Compound & Space group & System & Method & Remark & net magnetic moment μ [Bohr magnetons per atom] \\
\hline
TiMnAl$_2$ & P4/mmm, no. 123 & - & HSE06 & - & 1.13 \\
D019 Co3Pt & P63/mmc & (0001) surface, 4.1 Å film & r²SCAN+rVV10 & - & 1.66 \\
(100)-oriented YFePdSi$_2$ surface & I$\bar{4}$m2, no. 119 & 5.9 Å film & r2SCAN & doubtful & 0.46 \\
CoCrAs$_2$ & Pmn2$_1$, no. 31 & - & LDA & - & 0.62 \\
(110)-oriented Ba$_2$HoNbO$_6$ surface & Fm$\bar{3}$m, no. 225 & 8.9 Å film & PBEsol & - & 0.40 \\
MnHfSb$_2$ & P$\bar{3}$m1, no. 164 & - & HSE06 & - & 1.06 \\
YFe$_4$Sn$_6$ & I$\bar{4}$2m, no. 121 & - & HSE06 & - & 0.88 \\
(101)-oriented CaLaCo$_4$P$_4$ surface & P4/mmm, no. 123 & 14.2 Å film & r2SCAN & - & 0.17 \\
Cr$_3$Au$_5$ & Cmmm, no. 65 & - & LDA & not the ground state & 1.50 \\
(10$\bar{1}$0)-oriented Li$_3$CeSb$_2$ surface & P$\bar{3}$m1, no. 164 & 3.9 Å film & HSE06 & - & 0.17 \\
(100)-oriented Ir$_4$Ni$_5$ surface & I4/mmm, no. 139 & 7.8 Å film & r²SCAN+rVV10 & - & 0.71 \\
SrMnNiAs2 & I-4m2 & - & r2SCAN & - & 0.61 \\
NbFeSe$_2$ & P2$_1$/c, no. 14 & - & r2SCAN & - & 0.50 \\
Hf$_2$Mn$_3$Fe & P6$_3$/mmc, no. 194 & - & r²SCAN+rVV10 & - & 1.56 \\
Ti$_6$CrMn$_5$ & Cmmm, no. 65 & - & PBEsol & - & 0.11 \\
(110)-oriented Rb$_2$OsF$_6$ surface & Fm$\bar{3}$m, no. 225 & 12.2 Å film & PBEsol & - & 0.22 \\
TiVRuSn & F-43m & (110) surface, 11.1 Å film & r²SCAN+D3(BJ) & - & 0.75 \\
(001)-oriented NiNbO$_4$ surface & C2/m, no. 12 & 12.2 Å film & optPBE-vdW & - & 0.10 \\
FePd$_2$Ni$_6$ & C2/m, no. 12 & - & HSE03 & - & 1.01 \\
ZrWCoSi2 & I-4m2 & (100) surface, 3.7 Å film & BEEF-vdW & - & 0.00 \\
Fe$_9$Ge & C2/m, no. 12 & - & HSE12s & - & 2.64 \\
(101)-oriented Fe$_5$Ir surface & P4/mmm, no. 123 & 10.7 Å film & HSE06 & - & 2.68 \\
(010)-oriented Co$_2$PdNi$_3$ surface & C2/m, no. 12 & 11.4 Å film & r2SCAN & - & 1.12 \\
Hf$_2$VS$_4$Te$_2$ & C2/m, no. 12 & ultrathin sheet, 2 layers & r²SCAN+D3(BJ) & - & 0.17 \\
Zr5RuFe4 & P4/mmm & (110) surface, 4.5 Å film & PBEsol & - & 0.43 \\
CaMnCl₄ & P2/m & 2D form, 2-layer slab & BEEF-vdW & - & 0.83 \\
CaY$_2$Zn$_2$ & - & thin (100)-oriented layer, about 12 Å thick (on the ordered crystal's own axes), with Er for the outermost Y & PBEsol & - & 0.31 \\
WVO$_4$ & Pmn2$_1$, no. 31 & - & PBEsol & - & 0.25 \\
DyCo2Si2 & I4/mmm & (100) surface, 3.8 Å film & r2SCAN & doubtful: the cell isn't fully relaxed & 1.43 \\
(100)-oriented Ni$_7$Cu$_3$ surface & C2/m, no. 12 & 12.3 Å film & HSEsol & - & 0.56 \\
Fe$_3$Pt & - & thin (100)-oriented layer, about 7 Å thick & r2SCAN & - & 2.38 \\
NiCl2 & P63mc & sheet, 2 layers & LDA & - & 0.67 \\